IrAsI, nanosheet, biaxial strain ε∥ = +1.5% by LDA => density of states within about 0.2 eV of the Fermi level 0.819 states/eV per atom, energy relative to the unstrained cell 4.248 meV/atom, mean in-plane stress, positive in tension 1.213 N/m
hexagonal Ge2Sb2Te5, +1% [1-100] uniaxial strain by rev-vdW-DF2 => volume 30 Å³/atom